Computed values

| compound | space group | functional | result |
|---|---|---|---|
| Sr2Pt6GaB | R-3m, no. 166 | DFT (r2SCAN) | mean Bader basin volume (Sr) 17.2 Å³; mean Bader basin volume (Pt) 21.9 Å³; mean Bader basin volume (Ga) 13.3 Å³; mean Bader basin volume (B) 5.5 Å³ |
| Y3Se2S | P-3m1, no. 164 | DFT (r2SCAN) | mean Bader basin volume (Y) 15.9 Å³; mean Bader basin volume (Se) 31.2 Å³; mean Bader basin volume (S) 27.4 Å³ |
| Tm5Sb3 | Pnma, no. 62 | r2SCAN+rVV10 | mean Bader basin volume (Tm) 19.0 Å³; mean Bader basin volume (Sb) 38.0 Å³ |
| RbK2Zn2F7 | I4/mmm, no. 139 | DFT (r2SCAN) | mean Bader basin volume (Rb) 21.3 Å³; mean Bader basin volume (K) 19.1 Å³; mean Bader basin volume (Zn) 8.4 Å³; mean Bader basin volume (F) 14.2 Å³ |
| FeNi | C2/m, no. 12 | DFT (r2SCAN) | mean Bader basin volume (Fe) 10.8 Å³; mean Bader basin volume (Ni) 11.6 Å³ |
| Sc5Ni2In4 | Pbam, no. 55 | DFT (r2SCAN) | mean Bader basin volume (Sc) 12.3 Å³; mean Bader basin volume (Ni) 20.7 Å³; mean Bader basin volume (In) 28.6 Å³ |
| TlAgCeF6 | P-31c, no. 163 | DFT (r2SCAN) | mean Bader basin volume (Tl) 32.6 Å³; mean Bader basin volume (Ag) 21.2 Å³; mean Bader basin volume (Ce) 16.0 Å³; mean Bader basin volume (F) 18.0 Å³ |
| Ra2LuMoO6 | Immm, no. 71 | r2SCAN+U | mean Bader basin volume (Ra) 24.6 Å³; mean Bader basin volume (Lu) 11.5 Å³; mean Bader basin volume (Mo) 9.3 Å³; mean Bader basin volume (O) 13.3 Å³ |
| HfZrP | Pnma | DFT (r2SCAN) | mean Bader basin volume (Hf) 17.2 Å³; mean Bader basin volume (Zr) 16.4 Å³; mean Bader basin volume (P) 21.6 Å³ |
| La3Fe2 | C2/m | DFT (r2SCAN) | mean Bader basin volume (La) 30.1 Å³; mean Bader basin volume (Fe) 24.8 Å³ |
| SrAuSn3 | Cmmm, no. 65 | DFT (r2SCAN) | mean Bader basin volume (Sr) 20.9 Å³; mean Bader basin volume (Au) 28.7 Å³; mean Bader basin volume (Sn) 30.4 Å³ |
| CoPd5Pt6 | Immm, no. 71 | DFT (r2SCAN) | mean Bader basin volume (Co) 10.0 Å³; mean Bader basin volume (Pd) 14.0 Å³; mean Bader basin volume (Pt) 16.4 Å³ |
| CuTiSnS4 | Imma, no. 74 | DFT (r2SCAN) | mean Bader basin volume (Cu) 14.4 Å³; mean Bader basin volume (Ti) 9.4 Å³; mean Bader basin volume (Sn) 15.5 Å³; mean Bader basin volume (S) 24.4 Å³ |
| cubic BaPtAs | - | r2SCAN+rVV10 | mean Bader basin volume (Ba) 26.5 Å³; mean Bader basin volume (Pt) 27.3 Å³; mean Bader basin volume (As) 22.3 Å³ |
| Sc2V2C3 | C2/m, no. 12 | DFT (r2SCAN) | mean Bader basin volume (Sc) 10.2 Å³; mean Bader basin volume (V) 11.6 Å³; mean Bader basin volume (C) 14.1 Å³ |
| Mg5Ir6Sn | Cmmm, no. 65 | DFT (r2SCAN) | mean Bader basin volume (Mg) 4.8 Å³; mean Bader basin volume (Ir) 23.8 Å³; mean Bader basin volume (Sn) 13.9 Å³ |